[DFT-r2SCAN] NaSrBO3 [#14]: incompressibility = 80 GPa
[DFT-r2SCAN] Li4ZrIrO6 [#5]: total magnetic moment per atom = 0.00 μB/atom
[r²SCAN+rVV10] Na3Ac2BiS6 [#12]: average partial charge on sodium by Bader partitioning = 0.86 e, average partial charge on bismuth by Bader partitioning = 1.36 e, average partial charge on actinium by Bader partitioning = 2.04 e, average partial charge on sulfur by Bader partitioning = -1.34 e
[DFT-r2SCAN] Sc4Cu3Ga [#166]: abs. cross section per particle volume (small sphere in water, 400–700 nm) = 20 μm²/μm³, abs. cross section per particle volume (small sphere in water, 700–1350 nm) = 11 μm²/μm³
[DFT-r2SCAN] MgPd3Al3 [#166] (remark: metallic, and in good metals electrons carry most of the heat): B/G = 2.59, P-wave velocity VP = 5.55 km/s, S-wave velocity VS = 2.80 km/s, mean sound speed = 3.14 km/s, T_Debye = 371 K, amorphous limit of the lattice thermal conductivity = 0.97 W m-1 K-1
[DFT-r2SCAN] LaAsS [#139]: shear modulus of elasticity = 50.2 GPa, modulus of elasticity = 125 GPa, Poisson's ratio ν = 0.24, ρ = 5.73 g/cm³, incompressibility K = 80.9 GPa, elastic anisotropy index Aᵁ = 0.25
[r²SCAN+rVV10] C21H34O4SSi [#1]: average Bader volume per H atom = 6.7 Å3, average Bader volume per Si atom = 4.1 Å3, average Bader volume per C atom = 10.0 Å3, average Bader volume per O atom = 16.4 Å3, average Bader volume per S atom = 7.0 Å3
[DFT-r2SCAN] Ni5Ge [C2/m]: logarithmic derivative of the magnetic moment with respect to volume = 2.34, incompressibility K = 211 GPa
[DFT-r2SCAN] Zr6Ti4Al3Sb3 [#189], 121Sb Mössbauer spectrum: Sb Mössbauer isomer shift with respect to InSb = 2.30 mm/s, Sb Mössbauer quadrupole coupling constant e²qQ = -4.46 mm/s, EFG Vzz (Sb) = 10.2 ×10²¹ V/m², EFG asymmetry parameter η at the Sb site = 0.06
[DFT-r2SCAN] CaAu6Si2 [#123]: N(EF) with SOC = 0.30 per eV per atom
[DFT-r2SCAN] LaPdPtGa2 [#129]: average partial charge on lanthanum by Bader partitioning = 1.65 e, average partial charge on palladium by Bader partitioning = -0.79 e, average partial charge on platinum by Bader partitioning = -1.53 e, average partial charge on gallium by Bader partitioning = 0.33 e
[r²SCAN shifted to the HSE06 gap+SOC] Sr4BiNTe [Cmcm]: static refractive index n(0) = 2.67, ε∞ = 7.14, refractive index n (λ = 589 nm) = 3.05, optical birefringence (λ → ∞) = 0.092, birefringence at 589 nm = 0.067, threshold energy for direct absorption of 1 per micrometer = 1.41 eV
[DFT-r2SCAN] Ba2Ag2Au4Al [#139]: abs. cross section per particle volume (small sphere in water, 400–700 nm) = 26 μm²/μm³, abs. cross section per particle volume (small sphere in water, 700–1350 nm) = 6.5 μm²/μm³
[r²SCAN+rVV10] C12H17NO5S [#2]: EFG Vzz (N) = -8.47 ×10²¹ V/m², EFG asymmetry parameter η at the N site = 0.37, magnitude of the N quadrupole coupling constant = 4.19 MHz, highest N NQR frequency = 3.53 MHz, EFG Vzz (S) = -1.53 ×10²¹ V/m², EFG asymmetry parameter η at the S site = 0.09
[DFT-r2SCAN] Ti4CON2 [#10]: plasma frequency = 5.02 eV, Fermi velocity vF (rms) = 5.03 ×10⁵ m/s, resistivity–mean free path product (ρλ) = 10.4 ×10⁻¹⁶ Ω m², lowest plasma frequency ωp = 3.96 eV, ωp,max = 5.79 eV, electrical resistivity times electron mean free path (ρ·λ) for transport along the best axis = 8.20 ×10⁻¹⁶ Ω m²
[DFT-r2SCAN] VPd3 [Pm-3m]: interband contribution to ε2 at 3 eV = 21, interband contribution to ε2 at 5 eV = 5.4
[r²SCAN+rVV10] Sn5PSe4 [#139]: incompressibility = 54 GPa
[DFT-r2SCAN] Ti2RhPdGa2 [#187]: per-atom electron population of the occupied Ga(4s) states = 1.2, occupied Ga 4s band centre relative to EF = -7.44 eV, per-atom electron population of the occupied Ga(4p) states = 2.4, occupied Ga 4p band centre relative to EF = -3.36 eV
[r²SCAN+rVV10] La4SnAsS2 [#10]: interband contribution to ε2 at 0.5 eV = 6.8, interband contribution to ε2 at 0.75 eV = 6.2, interband contribution to ε2 at 1 eV = 8.7, interband contribution to ε2 at 1.25 eV = 9.3, interband contribution to ε2 at 1.5 eV = 8.9, interband contribution to ε2 at 2 eV = 7.5
[DFT-r2SCAN] Cs2CePd3F12 [R-3m]: average volume per atom = 18.6 A^3/atom
[r²SCAN+rVV10 shifted to the HSE06 gap] Rb3ThCl7 [#8]: refractive index at 589 nm for light polarized at 9° to a = 1.63, 589 nm index of refraction with vibration direction nearly normal to (001) = 1.64, real part of the refractive index for E ∥ b at 589 nm = 1.65
[DFT-r2SCAN] HfRh5Al4 [#123]: E_f = -1.11 eV atom⁻¹
[DFT-r2SCAN] VRh2Ir [Amm2]: interband contribution to ε2 at 0.5 eV = 56, interband contribution to ε2 at 0.75 eV = 48, interband contribution to ε2 at 1 eV = 40, interband contribution to ε2 at 1.25 eV = 46, interband contribution to ε2 at 1.5 eV = 59, interband contribution to ε2 at 2 eV = 63
[DFT-HSE06] BaAg6F12 [#166]: calculated direct gap Eg^dir = 0.55 eV
[DFT-r2SCAN] Nb2MoGe6 [C222]: C44 = 119 GPa, C55 = 118 GPa, C66 = 115 GPa
[DFT-r2SCAN] Ti3Nb4Mo2 [#12]: ρλ product along the least favorable axis = 17.2 ×10⁻¹⁶ Ω m²
[r²SCAN+U] SrMnSeO6 [#149]: per-atom electron population of the occupied Mn(3d) states = 4.8, band center ε_3d − E_VBM of occupied Mn states = -3.38 eV, per-atom electron population of the occupied Se(4p) states = 1.4, band center ε_4p − E_VBM of occupied Se states = -6.13 eV, per-atom electron population of the occupied O(2p) states = 4.9, band center ε_2p − E_VBM of occupied O states = -2.41 eV
[DFT-r2SCAN] Sc2IrZn [#225]: density of electronic states at εF = 0.51 per eV per atom
[DFT-r2SCAN] Ca3Mg2In [Cmmm]: plasma frequency = 4.94 eV, Fermi velocity vF (rms) = 6.79 ×10⁵ m/s, resistivity–mean free path product (ρλ) = 14.5 ×10⁻¹⁶ Ω m², lowest plasma frequency ωp = 4.73 eV, ωp,max = 5.31 eV, electrical resistivity times electron mean free path (ρ·λ) for transport along the best axis = 12.6 ×10⁻¹⁶ Ω m²
[DFT-r2SCAN] Fe5Ni [#123]: interband contribution to ε2 at 0.5 eV = 36, interband contribution to ε2 at 0.75 eV = 21, interband contribution to ε2 at 1 eV = 20, interband contribution to ε2 at 1.25 eV = 19, interband contribution to ε2 at 1.5 eV = 18, interband contribution to ε2 at 2 eV = 21
[r²SCAN+U] HoCoO3 [Pnma]: average partial charge on holmium by Bader partitioning = 2.21 e, average partial charge on cobalt by Bader partitioning = 1.50 e, average partial charge on oxygen by Bader partitioning = -1.23 e
[r²SCAN+rVV10 shifted to the HSE06 gap] C20H12N2O4Pb [P-1]: threshold energy for direct absorption of 1 per micrometer = 3.94 eV, calculated E_onset − Eg = 0.52 eV, threshold energy for direct absorption of 10 per micrometer = 4.11 eV, direct contribution to the absorption coefficient at 589 nm = 0.00 per μm, limiting efficiency of a 0.5-micrometre-thick solar cell based on the direct absorption spectrum = 0.4 %